Computed values

Cp adsorbed on Mo(110) precovered with 11.4 O per nm², 1.75 nm² cell by optB88-vdW//rev-vdW-DF2 (remark: the same calculation in rev-vdW-DF2 missed its lab check on clean surfaces; the layer has a lower arrangement that the search missed) -> reaction energy of formation from gaseous CH4 and gaseous H2 4.43 eV
Ti(CH3CH(CH3)O) adsorbed on Si-terminated C54-TiSi2(111) by RPBE//rev-vdW-DF2 (remark: the same calculation in rev-vdW-DF2 missed its lab check) -> formation energy ΔE_f with respect to solid titanium and gaseous CH4, H2O and H2 0.71 eV
oxygen vacancy near the Al2O3/GaN(0001) interface, 3.6 Å into amorphous Al2O3 from interface 1 (Ga face, (0001), of GaN), site bonded to 3 Al, E_F at the GaN VBM, relative to O2 molecules by r2SCAN (remark: one site in one model; a lower structure may be missing; not checked against measurements) -> ΔH_f (q = +2) 2.39 eV
interstitial H in amorphous InGaZnO4 (cooling rate of 270 × 10¹² K/s), mean over 5 sites with 1 Ga around the site, Fermi level at the conduction band minimum, against ½H2 by HSE06 (remark: a learned potential made the glass; not checked against measurements) -> formation energy in charge state -1 (hydride configurations only for charge -1) 0.83 eV
star-C4 adsorbed on Ru(0001), star-C4: three bare carbon atoms around a fourth by rev-vdW-DF2 (remark: this method missed its lab check) -> reaction energy of formation from gaseous CH4 and gaseous H2 6.05 eV
Ti(CH3CH(CH2)CH3)F3(ads) on Al3Ti(110) (Al termination) by r2SCAN+rVV10//rev-vdW-DF2 (remark: the same calculation in rev-vdW-DF2 missed its lab check) -> formation energy ΔE_f with respect to solid titanium and gaseous CH4, HF and H2 -4.21 eV
an O vacancy holding two H in amorphous In-Zn oxide (In:Zn = 2:1), mean over sites, Fermi level at the conduction band minimum, against ½O2 and ½H2 by HSE06 (remark: a learned potential made the glass; not checked against measurements) -> charged-state formation energy (q = +2) 1.30 eV, charged-state formation energy (q = 0) 3.38 eV
SiCl2N(CH3)2 on the Si-terminated (10-12) surface of TaSi2 by rev-vdW-DF2 (remark: this method missed its lab check) -> E_form relative to CH4, NH3, SiH4, HCl and H2 gases -1.90 eV